First-principles data

- silver tantalate (AgTaO₃) (R3̄c): HSE06 theoretical band gap 3.4 eV
- CuAl₅O₈ (F4̄3m), (100) slab: r2SCAN valence band maximum below the vacuum level 3.1 eV
- CrVO4 (Cmmm): r2SCAN net spin moment 0.5 μB/atom
- Ba₃Bi₄O₁₂ (P4/mmm): r2SCAN calculated density 7.63 g/cm³, energy relative to the most stable decomposition products 9 meV atom⁻¹, atomization energy per atom 4.35 eV/atom, density of states at the Fermi energy 0.08 per eV per atom
- AgBi₃O₆ (P2₁/c), (011) slab: r2SCAN surface energy per unit area 0.5 J m⁻²
- NaIn₂S₃ (Immm), (011) slab: r2SCAN+rVV10 workfunction 4.9 eV
- MgNiO2 (R-3m), temperature: 300, mass of: Mg, mass: 58.7: Boltzmann equation in r2SCAN+U, with Mg's mass set to 58.7 mean fractional linewidth ⟨Γ/ω⟩ at T = 300 K from the phonon BTE (r2SCAN+U, one element assigned a different mass) 1.68 %, fraction of κL due to wave-like tunneling at 300 K from the r2SCAN+U Boltzmann transport equation with one element's atomic mass altered 0.99 %, 4ph share of the total scattering rate of heat-carrying phonons at 300 K (r2SCAN+U phonon BTE, mass substitution on one element) 5.5 %, mean free path above which phonons carry half of the heat at 300 K (Boltzmann transport equation, r²SCAN+U, altered mass for one element) 75.3 nm
- barium orthotellurate (Ba₃TeO₆) (I4₁/a), temperature: 300: r2SCAN+rVV10 phonon thermal conductivity along the c axis at 300 K from r2SCAN Boltzmann transport calculations 0.82 W/m·K